Calculated properties

At the HSE06 hybrid DFT level, orthorhombic LiMnN (space group Pmn21) (using the LiFeN cell parameters) shows a largest on-site spin moment of 1.240 μ_B.
At the r2SCAN meta-GGA level, Nb2Ga (space group I4/mmm) shows a bulk modulus of 168 GPa.
According to HSE06 hybrid DFT, monoclinic calcium disulfide (CaS2) (space group C2/c) has a ΔHf of -1.43 eV atom⁻¹.
At the PBEsol+DMFT level, Sc5Co4Ge (space group P4/mmm) shows a computed energy band gap of 0.00 eV.
At the BEEF-vdW level, MgSn2PbTe4 (space group P2/m) (on the lattice of MgSn2CdTe4) shows a polycrystalline shear modulus in the Voigt-Reuss-Hill approximation of 25.25 GPa, a VRH-averaged elastic modulus E of 64.37 GPa, a Poisson's ratio (Voigt–Reuss–Hill average) of 0.275, a longitudinal sound velocity vl (polycrystalline) of 3.542 km/s, a transverse elastic wave velocity in the polycrystal of 1.974 km/s and a θD from the mean sound velocity of 207.5 K.
According to r2SCAN meta-GGA, Pb2ScBiO6 (space group R-3) (+1.5% uniaxial strain along [0001]) (remark: doubtful) has a reciprocal of the direction-averaged inverse hole effective mass of 1.615 m₀.
According to SevenNet-l3i5 (machine-learned potential), trigonal Cr2BiTe6 (space group P-31m) (remark: doubtful: it relaxed to a cell whose proportions differ from the given one's by over 8%) has a ΔHf of -0.18 eV atom⁻¹.
According to N12-SX, trigonal MgSnCl6 (space group P312) has a computed minimum direct band gap of 3.212 eV.
At the TASK level, A15 Ta3Au (space group Pm-3n) (under uniaxial strain of -1.2% in the [110] direction) shows an average DOS within approximately ±0.2 eV of the Fermi level of 1.204 states/eV per atom.
At the DFT (PBEsol) level, rhombohedral Mg2AuCu3 (space group R-3m) shows an average DOS within approximately ±0.2 eV of the Fermi level of 0.435 states/eV per atom.
At the HISS level, hexagonal MnCoGe (space group P63/mmc) (under uniaxial strain of -2.25% in the [11-20] direction) shows a computed energy band gap of 0.00 eV.
According to DFT (PBEsol), HfTiTl4Al6 (space group Pmm2) has a computed energy band gap of 0.00 eV.
At the r2SCAN meta-GGA level, tetragonal UAg2Si2 (space group I4/mmm) shows an average DOS within approximately ±0.2 eV of the Fermi level of 0.462 states/eV per atom, a spin polarization near the Fermi level of 53.77 % and a largest on-site spin moment of 2.554 μ_B.
According to HSE06 hybrid DFT, NaLiCa2Br6 (space group R3) (on the lattice of NaLiCa2Cl6) has an average nearest-neighbor distance of 2.647 Å and a mean Br-site bond distance (CN = 4) of 2.751 Å.
At the r2SCAN+rVV10 level, tetragonal antimony oxybromide (SbOBr) (space group P4/nmm) ((001) biaxial strain, ε∥ = +4.5%, ε⊥ = 0) shows a CBM effective mass of 0.34 m₀.
At the vdW-DF2 level, GaIn4As2Sb3 (space group I-4m2) (+2% uniaxial strain along [100]) shows a total energy per atom referenced to zero strain of 1.651 meV/atom and a σ (uniaxial, tension positive) of 0.818 GPa.
According to r2SCAN meta-GGA, orthorhombic NiAgCuAl (space group Pmmm) has an average DOS within approximately ±0.2 eV of the Fermi level of 0.410 states/eV per atom and a mean magnitude of the group velocity on the Fermi surface of 6.148 10⁵ m/s.
At the N12 level, monoclinic Ag2Li2MoO4 (space group C2/m) (remark: doubtful: it includes the strain energy of another functional's geometry) shows a ΔHf of -1.26 eV atom⁻¹.
At the AM05 level, Ti4CoCu (space group P4/mmm) (+1% biaxial strain in the (110) plane) shows an average DOS within approximately ±0.2 eV of the Fermi level of 0.687 states/eV per atom, a spin polarization near the Fermi level of -0.26 % and a largest on-site spin moment of 0.199 μ_B.
According to WC, LuTiNO2 (space group Imma) has a CBM effective mass of 0.47 m₀.
According to r2SCAN meta-GGA, orthorhombic ordered Ba0.25Sr0.75O (space group Cmmm) has a lattice parameter a of 7.459 Å, a b-axis lattice constant of 10.53 Å, a lattice parameter c of 3.720 Å, a ρ of 5.274 g/cm3 and an average nearest-neighbor distance of 2.607 Å.
According to MEAM (force field), hexagonal MnNi5 (space group P-62m) has a C44 of 68.15 GPa, a Poisson's ratio (Voigt–Reuss–Hill average) of 0.309, a longitudinal sound velocity vl (polycrystalline) of 5.827 km/s, a transverse elastic wave velocity in the polycrystal of 3.064 km/s and a θD from the mean sound velocity of 455.9 K.
According to DFT (PBEsol), tetragonal NbAg (space group P4/nmm) has a bulk modulus of 151 GPa.
At the TPSS level, Sn4PbSi3 (space group Amm2) (remark: doubtful: it includes the strain energy of another functional's geometry) shows a ΔHf of 0.24 eV atom⁻¹.